GGA-PBEsol predicts that the (100) face of tetragonal LaMnTiGe<sub>2</sub> [I-4m2] (d<sub>slab</sub> = 8.1 Å) (remark: doubtful) has a nearest-neighbor distance averaged over all atoms of 2.614 Å, a slab thickness d between the centres of the outermost atoms of 6.288 Å and a minimum distance between any two atoms of 2.444 Å.

DFT-LDA gives the (101) face of tetragonal Zr<sub>4</sub>NiGa [P4/mcc] (d<sub>slab</sub> = 6.1 Å) a theoretical band gap of 0.00 eV.

r2SCAN meta-GGA predicts that niobium incorporated on the scandium sublattice in hexagonal ScPtGa [P-6m2] (on 1 of 12 sublattice sites) (remark: doubtful: the cells may differ in a second way, such as a distortion that only some of them made, so their differences needn't come from the stated change) has a ΔE<sub>sub</sub> of 1.29 eV.

r2SCAN meta-GGA predicts that the (110) face of L21 MnPd<sub>2</sub>In (d<sub>slab</sub> = 6.7 Å) has a work function φ of 4.44 eV.

r2SCAN-L gives Na substituting for Ti in Ti2C [I41/amd] (1 in 16) (remark: doubtful: it includes the strain energy of another functional's geometry) a ΔE<sub>sub</sub> of 3.62 eV.

r2SCAN+SOC predicts that the (110) surface of Ta2W [Cmcm] (9.4 Å film) has a DOS near E<sub>F</sub> (about ±0.2 eV) of 0.920 states/eV per atom.

revTPSS gives orthorhombic TiSn<sub>3</sub>O<sub>8</sub> [Immm] (remark: doubtful: it includes the strain energy of another functional's geometry) a formation energy referenced to the P42/mnm phases of SnO<sub>2</sub> and TiO<sub>2</sub> of 23.07 meV/atom.

HSE06 hybrid DFT gives MoPdRh7 [Imm2] a theoretical band gap of 0.00 eV.

GGA-PBEsol predicts that the (11-20) face of hexagonal IrZnIn<sub>2</sub> [P6<sub>3</sub>/mmc] (d<sub>slab</sub> = 11.1 Å) has a work function φ of 4.47 eV.

HSE06 hybrid DFT gives bismuth incorporated on the vanadium sublattice in A15 V<sub>3</sub>Au (on 1 of 24 sublattice sites) a DOS near E<sub>F</sub> (about ±0.4 eV) of 0.764 states/eV per atom.

vdW-DF3-opt2 predicts that the (10-10) surface of Sc3AgAl3Ge2 [P-62m] (5.8 Å film) has a DOS near E<sub>F</sub> (about ±0.2 eV) of 0.316 states/eV per atom.

SCAN+rVV10 gives tetragonal TaNb<sub>4</sub>Se<sub>4</sub> [I4/m] (remark: doubtful: it includes the strain energy of another functional's geometry) a formation enthalpy of -0.74 eV per atom.